First-principles data

crystal & symmetry & case & functional & remark & maximum zone-center phonon frequency (no LO-TO splitting) [1/cm] \\
\hline
beta-MoGe2 & I4/mmm & -1.2% uniaxial strain along [100] & r²SCAN & without LO-TO splitting & 265 \\